* surface reaction CCHCHO_ads → CCHCO_ads + H_ads on single-crystal Cu(111): harmonic transition-state theory on optB88-vdW//rev-vdW-DF2 (remark: the same calculation in rev-vdW-DF2 missed its lab check on barriers) log10 of the forward rate constant in s⁻¹ (200 °C) 1.7, log10 of the forward rate constant in s⁻¹ (300 °C) 3.7, log10 of the forward rate constant in s⁻¹ (400 °C) 5.1, log10 of the backward rate constant in s⁻¹ (300 °C, per site at unit coverages) 9.2
* wurtzite GaN in P63mc, interstitial Al, charge +3: DFT-PBEsol on-site force constant of Al (softest direction) 13.1 eV/Å², on-site force constant of Al (intermediate direction) 20.7 eV/Å², on-site force constant of Al (stiffest direction) 20.7 eV/Å²
* H⁻ + Ir(CO)2⁺ ion-pair channel of gas-phase IrH(CO)2 under electron impact: CCSD(T)//ωB97X-D3(BJ) (remark: not checked against measurements; a ground state's spin is unsure) thermochemical threshold energy at 0 K 10.56 eV
* cubic boron nitride in F-43m, no. 216, O at an interstitial site (O_i), neutral, 1e20 defects/cm³: PBEsol (partly with r2SCAN force constants) + T-matrix and Boltzmann transport (remark: the same calculation in r2SCAN missed its lab check; from a small supercell, whose images affect the defect strongly) lattice thermal conductivity at 200 K 710 W/(m K), lattice thermal conductivity at 400 K 355 W/(m K), lattice thermal conductivity at 600 K 289 W/(m K)
* intermediate of the gas-phase silylation Rh(C2H4)2(acac) + Si2H6 → Rh(C2H4)2(SiH3) + SiH3OC(CH3)(CHC(CH3)(O)), singlet, whose only reacting bonds are the old Rh-O and the new Rh-Si; acac: acetylacetonate: ωB97M-V//ωB97X-D3(BJ) (remark: not checked against measurements) enthalpy at 298 K relative to the separated reactants -58.4 kJ/mol
* diamond(111), with one H on each top C atom, band of the antisymmetric Hf-Cl stretch of Cl bonded to Hf (2 modes per cell) at the reacting site after the step C-H* + HfCl4 → C-HfCl3* + HCl, 0.9 nm² cell: rev-vdW-DF2 (remark: the product may have lower forms) mean length of the stretching bonds 2.330 Å
* 1T-nickel ditelluride, r2SCAN structure: LAK (remark: without dispersion, so weakly bound layers or chains may lie too far apart) mean Fermi velocity 6.64 ×10⁵ m/s
* gas-phase reaction ZrCpCl3 → ZrCl3 + Cp: CCSD(T)//PBE0-D3(BJ) (remark: not checked against measurements) reaction enthalpy at 298 K 421.2 kJ/mol
* bixbyite indium(III) oxide in Ia-3, no. 206, In-site Li (Li_In), charge -2, C2 symmetry: HSE06 at r2SCAN's lattice mean distance from Li to 2 O neighbours (for the defect's Li) 2.067 Å
* SiO2 glass with six Si atoms per OH group (represented by Si36O75H6), one CO molecule: transition-state theory on PBE0-D3(BJ) on r2SCAN+rVV10 geometries (remark: not checked against measurements; the glass is a bond-switching model; uncertain by an order of magnitude or more; a real film may be far more permeable; in some cells one of the path's saddles is unconfirmed, so the barrier may be too low, or what the saddle joins is unconfirmed, or the top is approximate, as no saddle converged) log10 of the permeability in mol/(m s Pa) (dilute gas, 25 °C, median over 5 cells) -26.7, log10 of the permeability in mol/(m s Pa) (dilute gas, 200 °C, median over 5 cells) -22.3, log10 of the permeability in mol/(m s Pa) (dilute gas, 400 °C, median over 5 cells) -20.0
* amorphous indium gallium zinc oxide with an atomic ratio of In:Ga:Zn = 5:1:3, In atom (neighbours O at 2.05, 2.10, 2.10, 2.15 and 2.17 Å; nearest metal Ga at 3.00 Å), defect-free, quenched sample 3: DFT (r2SCAN) (remark: not checked against measurements; a learned potential made the glass) initial-state In 1s binding-energy shift (relative to its element's mean in the defect-free film) -0.19 eV
* gaseous RhOCl, name: chlorooxorhodium: r2SCAN-D4//ωB97X-D3(BJ) electronic energy of the quintet relative to the triplet 0.33 eV
* thermal ALD of Ni2Si on Ni-terminated δ-Ni2Si(100) (axes b < a < c) from Ni(iPr-amd)2, then SiH4, then H2, doses: 10 Pa for 2 s then 100 Pa for 10 s then 100 Pa for 10 s, with 5 s purges, iPr-amd: N,N'-diisopropylacetamidinate: a mean-field microkinetic model on rev-vdW-DF2 (worse than guessing on published processes) (remark: this model missed its lab check; growth from the precursor alone may be false; the model has no sink for the precursor's carbon, so any that stays limits growth; saturation is unsure, as dense layers rebuild the surface; by-products leave only because the model's crowding weakens their binding; unlimited, CVD-like growth from an endless supply of gas, off the film's composition, with solid C favoured; the precursor alone deposits more if its residues can form a compound) net Ni growth per cycle (400 °C) 680 atoms/nm², net Si growth per cycle (400 °C) 1400 atoms/nm²
* dissociation of adsorbed Al(C2H5)3Cl into adsorbed Al(C2H5)3 and Cl on the Al/Ni-terminated NiAl(110) surface: harmonic transition-state theory on r2SCAN+rVV10//rev-vdW-DF2 (remark: the same calculation in rev-vdW-DF2 missed its lab check on barriers; only an estimate, as no saddle converged) log10 of the forward rate constant in s⁻¹ (200 °C) 9.4, log10 of the forward rate constant in s⁻¹ (300 °C) 10.1, log10 of the forward rate constant in s⁻¹ (400 °C) 10.7, log10 of the backward rate constant in s⁻¹ (300 °C, per site at unit coverages) 7.2
* trigonal tantalum hemicarbide in P-3m1, no. 164, Ta-site Ag (Ag_Ta): PBEsol on r2SCAN geometries (remark: not checked against measurements) solution energy (against bulk Ag and bulk Ta) 3.88 eV
* Al(N(CH3)2)(CH3)2* → Al(CH3)2* + N(CH3)2* on the Al-terminated Al3Ti(110) surface: rev-vdW-DF2 (remark: this method puts whole depositions too far uphill) reaction energy (each species adsorbed separately) 0.07 eV
* isolated neutral Ti–Re atom pair, lowest electronic state found, head-on collision, by centre-of-mass energy: scalar-relativistic r2SCAN (remark: not checked against measurements; r2SCAN's free Ti atom has a configuration that isn't the lowest in CCSD(T); lacks spin-orbit coupling, which matters here) distance of closest approach (at 1 eV) 1.568 Å, distance of closest approach (at 3 eV) 1.514 Å, distance of closest approach (at 10 eV) 1.404 Å, distance of closest approach (at 30 eV) 1.252 Å, distance of closest approach (at 100 eV) 1.042 Å
* tausonite (STO), O-site S (S_O): DD-RSH-CAM (remark: a further charge may be stable) highest stable charge 4 e, lowest stable charge 0.00 e
* gas-phase dissociative ionization e⁻ + AlH2(NEtMe) → AlH(NEtMe)⁺ + H + 2 e⁻: B2GP-PLYP-D3(BJ)//ωB97X-D3(BJ) (remark: not checked against measurements) thermochemical threshold energy at 0 K 9.80 eV
* polar Pca2₁ phase of ZrO2 with 3.12 cat.% Co and compensating vacancies on 1.56% of O sites, stress-free, one quasi-random Zr31CoO63 cell, uniform polarization reversal with the polar and spacer layers swapping roles: r2SCAN+rVV10 mean travel of the anions relative to the cations 0.548 Å, effective charge of an anion over its travel -1.97 e
* amorphous SiO2 with 4.1 OH per nm², etch step (*O)2SiF2 + HF(g) → (*O)SiF3 + *OH (HF breaking the Si-O back bond; once the site has reacted with 1 HF), at a site where one Si atom starts bonded to F at 1.57, F at 1.57, O at 1.61, O at 1.61 Å, 1.45 nm² cell: transition-state theory on RPBE//r2SCAN+rVV10 (remark: r2SCAN+rVV10 missed its lab check on barriers; one patch of a glass that a learned potential made; one site of one small amorphous model; the surface is metastable, as it has a lower form) log10 of the rate of crossing the barrier in s⁻¹ (from the gas at 1 Torr, per free site, 25 °C) -16.7, log10 of the rate of crossing the barrier in s⁻¹ (from the gas at 1 Torr, per free site, 250 °C) -8.6, log10 of the rate of crossing the barrier in s⁻¹ (from the gas at 1 Torr, per free site, 600 °C) -4.2, log10 of the rate constant of crossing the barrier in s⁻¹ (from the adsorbed state, 25 °C) -11.3, log10 of the rate constant of crossing the barrier in s⁻¹ (from the adsorbed state, 250 °C) -1.1, log10 of the rate constant of crossing the barrier in s⁻¹ (from the adsorbed state, 600 °C) 4.3
* low-density a-InGaZnO4 model with ρ = 5.53 g·cm⁻³, O atom (neighbours Ga at 1.91 Å (which has 5 O), In at 2.22 Å (5 O), In at 2.24 Å (5 O), In at 2.26 Å (5 O); 2.45 Å from the defect) at an O vacancy holding one H (charge +1; as H on metal; the missing O was bonded to 3 In and 1 Ga; nearest metals Ga at 1.9 Å, In at 2.5 Å, In at 2.5 Å, In at 2.6 Å and Ga at 3.3 Å): LAK ΔSCF on r2SCAN geometries (remark: not checked against measurements; a learned potential made the glass; without the cell's charged background, about 0.2 eV higher per unit of positive charge) core-level O 1s binding-energy shift (relative to its element's mean in the defect-free film) 0.42 eV
* tetragonal BTO, Ti-site Al (Al_Ti): hybrid DFT (HSE06) (remark: the perfect host is probably unstable at 0 K) distance from the Al atom to its nearest neighbour, O (charge +1) 1.80 Å, displacement of the Al atom from the lattice site (charge +1) 0.49 Å, distance from the Al atom to its nearest neighbour, O (charge -1) 1.88 Å, displacement of the Al atom from the lattice site (charge -1) 0.02 Å
* hexagonal zirconium in P6_3/mmc, no. 194, 1/3[-12-10](10-10) slip, under 2% compressive biaxial strain in the plane: RPBE on r2SCAN geometries (remark: not checked against measurements) unstable stacking fault energy (relaxed only along the normal) 132 mJ/m²
* gas-phase reaction Hf(CH3)2Cp2 + SiH(OSiH3)3 → Hf(Si(OSiH3)3)(CH3)2Cp + CpH, second reactant: a molecular model of a hydride; surface modeled: silica: ωB97X-D3(BJ) reaction entropy at 298 K and 1 bar 42.8 J/(mol K), zero-point contribution to the reaction enthalpy -9.2 kJ/mol
* aqueous [B(H3SiO4)(OH)2] complex, trigonal planar, singlet, ligand bound by 1 O, protonated at O ×3; ligand, in any protonation state: silicate: ωB97M-V/SMD//B3LYP-D4 with no outer waters Wiberg bond order from B to the ligand's O 0.94, lowest Wiberg bond order from B to hydroxide 1.00, highest Wiberg bond order from B to hydroxide 1.01
* GaAl7N8 in Cm, Sb on Ga's site, an ordered alloy: r2SCAN with HSE06 band edges (remark: a charge may not be stable; the host's gap may be too narrow) transition level above valence band (+1/0) 3.35 eV, transition level below conduction band (+1/0) 1.88 eV, transition level above valence band (-1/-2) 4.98 eV, transition level below conduction band (-1/-2) 0.25 eV
* P substituting for Si at the coincidence interface of C54 TiSi2(001) with Si-terminated 3C-SiC(111), one solute atom per 0.59 nm², matched at 3:7 surface cells, rotated by 10.7°, SiC strained by 1.6% and 1%, with a the shortest axis and c the longest: DFT-PBEsol (remark: not checked against measurements; an idealized interface, with no sites tried inside the SiC) segregation energy from a substitutional site in bulk TiSi2 (negative if bound) (most stable site) -0.05 eV
* clean (100)-oriented TiN surface, (2,4-dimethylpentadienyl)(ethylcyclopentadienyl)ruthenium adsorbed on a full inhibitor layer of trimethoxy(propyl)silane (bound by Si(nPr)(OMe)3 → SiC5H13O2* + CH3O*; 1.7 per nm²), 1.78 nm² cell: transition-state theory on optB88-vdW//r2SCAN+rVV10 (remark: not checked against measurements; its electronic state is in doubt; with estimated vibrations) log10 of the rate constant of molecular desorption in s⁻¹ (150 °C) 10.5, log10 of the rate constant of molecular desorption in s⁻¹ (250 °C) 12.2
* the reaction HCO* → CO* + H* on Ru(10-11): rev-vdW-DF2 (remark: this method missed its lab check) activation barrier from the adsorbed reactant 0.53 eV
* triclinic ordered Hf0.5Zr0.5O2 in P-1, no. 2, Zr-site Cr (Cr_Zr), an ordered alloy: DFT (r2SCAN) local moment on the Cr atom (charge 0, in its PAW sphere) 1.94 μB, local moment on the Cr atom (charge -1, in its PAW sphere) 2.66 μB, local moment on the Cr atom (charge -2, in its PAW sphere) 3.31 μB
* gas-phase dissociative electron attachment e⁻ + Rh(acac)(C2H4) → Rh(acac)⁻ + C2H4, acac: acetylacetonato: B2GP-PLYP-D3(BJ)//ωB97X-D3(BJ) (remark: not checked against measurements; a ground state's spin is unsure) thermochemical threshold energy at 0 K 1.57 eV